Simulation summary

crystal	symmetry	case	functional	remark	ionization energy [eV]
SiO2	-	film, in (10-11) orientation,, ~14 Å thick, outermost O replaced by Se	DFT-PBEsol	-	6.07
CdZn2SSe2	I-4m2	(100) surface, 10.0 Å film	SCAN+rVV10	-	5.89
Cs2SrZn2Se4	C2/m	(010) surface, 8.4 Å film	hybrid DFT (HSE06)	-	4.63
In2STe2	Imm2	(100) surface, 8.7 Å film	vdW-DF-cx	-	5.58
K2NaCrF6	Fm-3m	(110) surface, 11.7 Å film	DFT-PBEsol	-	4.38
K2BeO2(010) slab	P21/c	d_slab = 8.6 Å	DFT (r2SCAN)	-	3.49
ZrBr2(10-11) slab	R-3	d_slab = 14.5 Å	HSEsol+SOC	-	5.02
SrTe3(100) slab	P-421m	d_slab = 7.8 Å	PBEsol+D3(BJ)	-	5.33
Na2InGaSe4(100) slab	I-4	d_slab = 13.4 Å	HSEsol	-	6.12
Cd4SnS5(100) slab	I4/mmm	d_slab = 7.7 Å	DFT-PBEsol	-	4.95
TlHBr2	-	film, in (100) orientation,, ~7 Å thick, indexed on the ordered crystal's axes, outermost Br replaced by Cl	HISS+SOC	-	6.91
Ba2H3I(11-20) slab	P-3m1	d_slab = 6.7 Å	HLE16	-	4.78
ordered In0.8Al0.2N(010) slab	Cm	d_slab = 3.4 Å	HISS	doubtful: the cells may differ in a second way, such as a distortion that only some of them made, so their differences needn't come from the stated change	6.01
HfTi2SiO8(010) slab	Cmm2	d_slab = 9.7 Å	r²SCAN+D3(BJ)	-	7.24
LaSeF(11-20) slab	P63/mmc	d_slab = 8.4 Å	DFT (r2SCAN)	-	5.21
AgZnVO4	-	film, in (100) orientation,, slab thickness of about 8 Å	DFT-PBEsol	-	6.86